First-principles data

We ran r2SCAN+rVV10 on CsKThBr₆ (space group P3̄1c, No. 163) and found that its mean atomic volume is 43.8 Å3/atom.

We ran r2SCAN+rVV10 on C₁₄H₁₄O₃P₂S (space group P1̄, No. 2) and found that its electron DOS mass mde is 3.7 m_e, its conduction-band effective DOS at 300 K is 1.8e+20 cm^-3, its splitting between the lowest and second-lowest conduction bands is 0.11 eV, its hole effective mass mh* is 13 m_e, its m*_DOS,h is 11 m_e and its NV (300 K) is 9.1e+20 cm^-3.